Nb5Si3B (P63/mcm) by PBEsol -> bulk elastic modulus 216 GPa
Ba2Ag2Sn (Immm) by r2SCAN -> bulk elastic modulus 38 GPa